Simulation summary

* CaCu4Au8 (I4/mmm, No. 139): r²SCAN volume 17 Å³/atom
* LaCu3Si2 (C2/m, No. 12): r²SCAN volume 16 Å³/atom
* Y2RuAl3 (P63/mmc): r²SCAN volume 19 Å³/atom
* Ba3YTe4 (Cmmm, No. 65): r2SCAN+rVV10 volume 39 Å³/atom
* MoO2(OH)2·H2O (Pc, No. 7): r2SCAN+rVV10 volume 10 Å³/atom
* Cs2PuI4Cl2 (C2/m, No. 12): r2SCAN+U volume 43 Å³/atom
* GdAuS2 (R-3m, No. 166): r2SCAN+rVV10 volume 27 Å³/atom
* TlBi2O4Br (P4/mmm, No. 123): r²SCAN volume 18 Å³/atom
* LaFeRhP2 (I-4m2, No. 119): r²SCAN volume 17 Å³/atom
* La2Rh3Bi2 (I213, No. 199): r²SCAN volume 25 Å³/atom
* YRuAl3 (Pm-3m, No. 221): r²SCAN volume 18 Å³/atom
* Zr3Mn4Si4 (Immm, No. 71): r²SCAN volume 16 Å³/atom